DFT results

crystal	symmetry	case	functional	remark	result
WMoS3Se	P3m1	+2.4% biaxial strain in the (0001) plane, other dimensions held	r2SCAN+D3(BJ)	-	mean distance to the nearest neighbour 2.443 Å; shortest distance from S to its first shell of neighbours 2.419 Å; longest distance from S to its first shell of neighbours 2.431 Å
tetragonal Co₂MnPd	P4mm, tetragonal	uniaxial [110] strain of +3%, laterally clamped	PBE	-	mean distance to the nearest neighbour 2.507 Å; shortest distance from Pd to its first shell of neighbours 2.684 Å; longest distance from Pd to its first shell of neighbours 2.788 Å
In5P4Sb	R3m	+2% biaxial strain in the (11-20) plane, other dimensions held	PBEsol	-	mean distance to the nearest neighbour 2.603 Å; shortest distance from Sb to its first shell of neighbours 2.752 Å; longest distance from Sb to its first shell of neighbours 2.871 Å
trigonal ordered Ta₀.₂₅Nb₀.₇₅S₂	P3m1, trigonal	using the TaNb₃Se₈ cell parameters	PBE+D3(BJ)	-	mean distance to the nearest neighbour 2.500 Å; mean distance from the S site to its 3 nearest neighbours 2.501 Å
InNbO3	R32	on the lattice of InVO3	PBE	-	mean distance to the nearest neighbour 2.009 Å; mean distance from the Nb site to its 6 nearest neighbours 2.007 Å
monoclinic Cd₃S₂Te	C2/m, monoclinic	applied [010]–[100] shear of +0.75%	PBEsol	-	mean distance to the nearest neighbour 2.691 Å; shortest distance from S to its first shell of neighbours 2.631 Å; longest distance from S to its first shell of neighbours 2.920 Å
Ta3W4	R3	+1.5% shear strain between [1-100] and [11-20]	PBE	-	mean distance to the nearest neighbour 2.755 Å; shortest distance from Ta to its first shell of neighbours 2.743 Å; longest distance from Ta to its first shell of neighbours 3.289 Å
trigonal Na₆OS₅	P31m, trigonal	+3.6% (0001) biaxial strain, out-of-plane dimension fixed	PBEsol	-	mean distance to the nearest neighbour 2.286 Å; shortest distance from Na to its first shell of neighbours 2.288 Å
monoclinic ordered ZrS₀.₇₅SeTe₀.₂₅	Cm, monoclinic	using the Mo₄S₃Se₄Te cell parameters	r2SCAN+D3(BJ)	-	mean distance to the nearest neighbour 2.553 Å; mean distance from the Zr site to its 6 nearest neighbours 2.610 Å
rhombohedral Ag₃AsSe₃	R3c, rhombohedral	+1.5% (0001) biaxial strain, out-of-plane dimension fixed	PBEsol	-	mean distance to the nearest neighbour 2.501 Å; shortest distance from Se to its first shell of neighbours 2.458 Å; longest distance from Se to its first shell of neighbours 2.741 Å
SrCd2Sb2	P-3m1	on the lattice of SrZn2Sb2	r2SCAN	-	mean distance to the nearest neighbour 2.879 Å; mean distance from the Cd site to its 4 nearest neighbours 2.826 Å
MnFe2Pd3	P2/m	on the lattice of MnFe2Ni3	PBE	-	mean distance to the nearest neighbour 2.506 Å; mean distance from the Pd site to its 12 nearest neighbours 2.545 Å
MoP	I41md	on the lattice of TaP	PBE	-	mean distance to the nearest neighbour 2.536 Å; mean distance from the Mo site to its 6 nearest neighbours 2.539 Å
cubic Rh	Fm3̄m, cubic	-	PBEsol	doubtful	mean distance to the nearest neighbour 2.672 Å
tetragonal O₆Pb₂SnTi	P4/mmm, tetragonal	-	PBEsol	-	mean distance to the nearest neighbour 2.131 Å; lattice constant a 4.010 Å; lattice constant c 7.967 Å; mean distance from the Sn site to its 6 nearest neighbours 2.026 Å
orthorhombic ordered In₀.₅Ga₀.₅As₀.₅Sb₀.₅	Pmm2, orthorhombic	uniaxial [100] strain of +2.4%, laterally clamped	PBE	-	mean distance to the nearest neighbour 2.651 Å; shortest distance from Sb to its first shell of neighbours 2.690 Å; longest distance from Sb to its first shell of neighbours 2.845 Å